DFT results

When perovskite-structured CaZrO3 ((110)-oriented film under +2% biaxial strain, Pnma phase, pseudocubic axes with a ≤ b) is calculated with DFT-LDA (remark: the same calculation in r2SCAN+rVV10 missed its lab check; r2SCAN+rVV10 missed a lab check of how strain shifts anatase's soft mode), the soft TO mode frequency for E ∥ a is 170 cm^-1, the b-axis soft-mode frequency is 170 cm^-1, the polar soft-mode frequency ω_SM along c is 75 cm^-1, the fraction of the a-axis ionic permittivity due to the soft mode is 0.17, the b-axis soft-mode contribution normalized to the b-axis ionic dielectric constant is 0.17 and the proportion of the ionic dielectric response along c arising from the soft phonon is 0.72.

We ran r²SCAN+rVV10 on perovskite SrTiO3 with 1 Sr replaced by La and 1 Ti by Al in a supercell of 4 formula units (lowest arrangement found, (001) film clamped to the lattice of SrVO3, space group P2, pseudocubic axes a ≤ b) (remark: this method missed its lab check; for one orientation of the dopants; r2SCAN+rVV10 missed a lab check of how strain shifts anatase's soft mode; omits the quantum motion that keeps real SrTiO3 non-polar) and found that its soft TO mode frequency for E ∥ a is 100 cm^-1, its b-axis soft-mode frequency is 110 cm^-1, its polar soft-mode frequency ω_SM along c is 150 cm^-1, its fraction of the a-axis ionic permittivity due to the soft mode is 0.15, its b-axis soft-mode contribution normalized to the b-axis ionic dielectric constant is 0.19 and its proportion of the ionic dielectric response along c arising from the soft phonon is 0.42.